amorphous Si3N4 surface with 4.3 NH2 nm⁻² and 4.3 NH nm⁻², MoCl5 adsorbed, 1.16 nm² supercell | HSE06-D3(BJ)//r²SCAN+rVV10 (remark: not checked against measurements; includes a surface proton's move; one patch of a glass that a learned potential made; the slab has a lower form) | molecular ΔE_ads (negative for binding): -2.83 eV
bare Cu(111), (cyclopentadienyl)tris(dimethylamido)hafnium adsorbed on a full inhibitor layer of 1,3-dimethylimidazol-2-ylidene (bound by IMe → C5H7N2* + ½ H2; 3.4 per nm²), less one molecule per cell,, 1.48 nm² cell | rev-vdW-DF2//r²SCAN+rVV10 (remark: not checked against measurements) | molecular ΔE_ads (negative for binding): -0.77 eV